DFT results

aminated m-HfO2(001) with 3.8 bridging NH2/nm² and 3.8 bridging OH/nm², surface O atom (bonded to Hf, and to Mo of the adsorbate; 0.7 Å above the adsorbate-free surface's top heavy atom) beside reacted MoF6 (split into F5Mo (on O) and F (on Hf)), θ = 0.95 nm⁻²
functional: r²SCAN on r²SCAN+rVV10 geometries
remark: the surface is metastable, as it has a lower form; other products may be lower
Bader charge of O (ground state): -0.94 e